Cd3SeTe2 [Imm2], (100) surface, 4.5 Å film by HSE06@PBE -> ionization potential 5.91 eV
(100)-oriented ferroelectric sodium nitrite surface, d$_{slab}$ = 5.3 Å by HSE06@PBE -> ionization potential 6.58 eV